DFT results

Task: estimate the r²SCAN result for a Ga atom (neighbours O at 1.82, 1.86, 1.88 and 1.97 Å; nearest metal Ga at 2.75 Å; 2.55 Å from the defect) at an O vacancy (charge +2; the missing O was bonded to 1 In and 2 Ga; nearest metals Ga at 2.4 Å, Ga at 2.6 Å, In at 2.6 Å, In at 3.0 Å and Ga at 3.1 Å) in amorphous indium gallium oxide with an atomic In:Ga ratio of 1:5 (remark: such values missed their lab check; a learned potential made the glass; includes a lasting rearrangement of the glass; the sign means little, as η is near 1).
Answer: ⁷¹Ga C_Q 26.4 MHz and electric field gradient asymmetry parameter 0.92

Q: What does r²SCAN give for a Ga atom (bonded to 4 O at 1.82 to 1.88 Å) in amorphous In-Ga-Zn oxide (In:Ga:Zn = 1:1:4) (defect-free, quenched sample 5) (remark: such values missed their lab check; a learned potential made the glass)?
A: The ⁷¹Ga C_Q is 10.7 MHz and the electric field gradient asymmetry parameter is 0.82.

Q: What does r²SCAN give for a Ga atom (bonded to 4 O; 3.43 Å from the defect) at interstitial H (charge -1; as H on metal; nearest metals Zn at 1.6 Å, Ga at 1.8 Å, Ga at 2.4 Å, Ga at 2.8 Å and Ga at 2.9 Å) in a-In–Ga–Zn–O with cation ratio In:Ga:Zn = 1:4:1 (remark: such values missed their lab check; a learned potential made the glass; usually not the lowest form at this charge; includes a lasting rearrangement of the glass)?
A: The ⁷¹Ga C_Q is 19.4 MHz and the electric field gradient asymmetry parameter is 0.71.

Q: What does HSE06 on r2SCAN geometries give for a Ga atom (bonded to 5 O; 3.66 Å from the defect) at an O vacancy holding two H (charge 0; as two H on metals; the missing O was bonded to 3 Ga; nearest metals Ga at 1.9 Å, Ga at 2.2 Å, Ga at 2.6 Å, Ga at 2.7 Å and Ga at 2.9 Å) in amorphous Ga₂O₃ (remark: such values missed their lab check; a learned potential made the glass)?
A: The ⁷¹Ga C_Q is 23.8 MHz.

Q: What does r²SCAN give for a Ga atom (bonded to 4 O; 3.96 Å from the defect) at an O vacancy (charge +2; the missing O was bonded to 1 In and 2 Ga; nearest metals In at 2.4 Å, Ga at 2.5 Å, Ga at 2.6 Å, Ga at 2.8 Å and Ga at 3.2 Å) in amorphous In-Ga oxide (In:Ga = 1:2) (remark: such values missed their lab check; a learned potential made the glass; includes a lasting rearrangement of the glass)?
A: The ⁷¹Ga C_Q is 17.7 MHz and the electric field gradient asymmetry parameter is 0.45.

Task: estimate the HSE06 on r2SCAN geometries result for a Ga atom (bonded to 5 O; 3.18 Å from the defect) at an O vacancy (charge 0; the missing O was bonded to 2 Ga and 1 Zn; nearest metals Ga at 1.4 Å, Ga at 1.6 Å, Zn at 2.3 Å, Ga at 2.8 Å and Ga at 3.2 Å) in amorphous Ga-Zn oxide (Ga:Zn = 5:1) (remark: such values missed their lab check; a learned potential made the glass).
Answer: ⁷¹Ga C_Q -11.9 MHz

Q: What does HSE06 on r2SCAN geometries give for a Ga atom (bonded to 5 O at 1.90 to 1.99 Å) in amorphous indium gallium oxide with an atomic In:Ga ratio of 1:1 (pristine, quenched model 7) (remark: such values missed their lab check; a learned potential made the glass)?
A: The ⁷¹Ga C_Q is 20.5 MHz.

Task: estimate the HSE06 on r2SCAN geometries result for a Ga atom (bonded to 4 O; to 5 O without the defect; 3.44 Å from the defect) at an O vacancy holding one H (charge +1; as H on metal; the missing O was bonded to 1 Ga and 2 Zn; nearest metals Zn at 2.0 Å, Ga at 2.1 Å, Zn at 2.3 Å, Ga at 2.9 Å and Ga at 3.2 Å) in amorphous gallium zinc oxide with an atomic Ga:Zn ratio of 1:1 (remark: such values missed their lab check; a learned potential made the glass).
Answer: ⁷¹Ga C_Q 19.0 MHz